Simulation summary

Within hybrid DFT (HSE06), ordered Cu2Mo1.5W0.5O7 (P1) (remark: doubtful: it includes the strain energy of another functional's geometry) is found to have a ΔE_mix vs. P-1 Cu2Mo2O7 and P-1 Cu2W2O7 of -2.651 meV atom⁻¹.